Simulation summary

RbTlBa2Cl6 (R3); GGA-PBEsol; calculated electronic band gap 4.6 eV
Li<sub>2</sub>RaGeSe<sub>4</sub> (I-42m), +0.8% (001) biaxial strain; r²SCAN; strain energy per atom 0.692 meV/atom; mean in-plane normal stress in the tension-positive convention 0.513 GPa
Pb4HgSTe4 (R3m); HSE; effective mass of electrons 0.19 mₑ
BePbZnCdS<sub>4</sub> (I-4); r²SCAN; effective mass of electrons 0.52 mₑ